1. Hf3B3C (space group No. 63): DFT (r2SCAN) bare intraband plasma frequency ħω_p 3.43 eV, lowest bare plasma energy over all polarisations 2.30 eV, lowest bulk plasmon energy 21.46 eV, solar absorptance of an opaque sample 50 %, luminous transmittance of a 10 nm thick film 25 %, width of the hyperbolic region 0.00 eV
2. HfCo6Ga6 intermetallic (space group No. 71): DFT (r2SCAN) average Hf Bader charge 1.63 e, average Co Bader charge -0.22 e, average Ga Bader charge -0.05 e
3. AgZn8Ga5 intermetallic (space group No. 82): DFT (r2SCAN) orbital-resolved DOS at EF for Ag 4d (eV⁻¹ per Ag atom) 0.047, orbital-resolved DOS at EF for Zn 3d (eV⁻¹ per Zn atom) 0.010, orbital-resolved DOS at EF for Ga 4s (eV⁻¹ per Ga atom) 0.063, orbital-resolved DOS at EF for Ga 4p (eV⁻¹ per Ga atom) 0.40
4. PdS2O7 (space group No. 14): r²SCAN shifted to the HSE06 gap index of refraction at 589 nm approximately perpendicular to the bc-plane 1.76, n (E ∥ b, λ = 589 nm) 1.80, n at 589 nm along the indicatrix axis 6° from the crystallographic c axis 1.95
5. Rb3H2I3 (space group P-1): r²SCAN+rVV10 energy above the convex hull 42 meV per atom, cohesive energy per atom 2.68 eV atom⁻¹, mass density 3.70 g/cm³, SOC-corrected formation energy -1.231 eV atom⁻¹
6. RbK2CmV2O8 (space group P-3m1): DFT (r2SCAN) energy above the convex hull 10 meV per atom, cohesive energy per atom 5.47 eV atom⁻¹, mass density 4.41 g/cm³, M_tot 0.00 μB per formula unit, SOC-corrected formation energy -2.731 eV atom⁻¹
7. Ba7Al4Sn9 (space group Fmm2): DFT (r2SCAN) average Ba Bader charge 1.24 e, average Al Bader charge 0.85 e, average Sn Bader charge -1.34 e
8. La3Pt4In4 intermetallic (space group No. 71): DFT (r2SCAN) bare intraband plasma frequency ħω_p 3.41 eV, lowest bare plasma energy over all polarisations 2.75 eV, lowest bulk plasmon energy 12.25 eV, solar absorptance of an opaque sample 43 %, luminous transmittance of a 10 nm thick film 29 %, width of the hyperbolic region 0.00 eV
9. Ca2Rh2Al intermetallic (space group No. 15): DFT (r2SCAN) (remark: metallic, and in good metals electrons carry most of the heat) bulk/shear modulus ratio 2.38, P-wave velocity VP 4.94 km/s, shear wave velocity 2.56 km/s, average elastic wave velocity vm 2.87 km/s, Debye temp. 311 K, lower limit of lattice thermal conductivity 0.74 W/mK
10. BaMgAg intermetallic (space group No. 62): DFT (r2SCAN) dip position in the reflection spectrum 460 nm, reflectance R(λ_dip) 52 %
11. K3GaBi2 (space group Ibam): r²SCAN+rVV10 ΔEf -0.43 eV atom⁻¹
12. silver plutonium bromide (AgPuBr4) (space group No. 12): r²SCAN+rVV10 shifted to the HSE06 gap long-wavelength index of refraction 1.94, electronic contribution to the dielectric constant 3.76, RI at 589 nm 1.99, Δn(λ → ∞) 0.076, optical birefringence at 589 nm 0.088, Abbe value 26